Computed values

## monoclinic ordered Sn₀.₅Ge₀.₅O₂ in P2/c, #13, ε_biax = +2% in the (001) plane
PBE results
remark: doubtful
directionally averaged hole effective mass (harmonic mean): 3.158 m_e

## BaSnZr2O6 in Pmm2
PBE results
remark: doubtful
directionally averaged hole effective mass (harmonic mean): 2.794 m_e

## cubic ordered AlSb₀.₂₅As₀.₇₅ in P4̄3m, #215
TPSS results
directionally averaged hole effective mass (harmonic mean): 0.218 m_e
arithmetic mean of the Voigt and Reuss shear moduli: 37.42 GPa
Young's modulus (Voigt–Reuss–Hill average): 94.12 GPa
C11: 98.85 GPa
C12: 47.62 GPa

## tetragonal Ba₂ZrPbO₆ in P4/mmm, #123, ε_biax = -1% in the (110) plane
PBE results
remark: doubtful
directionally averaged hole effective mass (harmonic mean): 1.190 m_e